{"formula": "clean Mo(110) surface after uptake of 14.3 N atoms/nm²", "case": "A = 0.84 nm² per surface cell", "xc": "r2SCAN+rVV10", "remark": "a rebuilt layer, which a real surface needn't reach; from a provisional projection", "mean Mo–Mo back-bond ICOHP before modification (intact bonds, lifted surface Mo bonded to 3 added N) [eV]": -2.23, "mean ICOHP of unbroken backbonds to Mo after surface modification (lifted surface Mo bound to 3 of the added N atoms) [eV]": -1.26}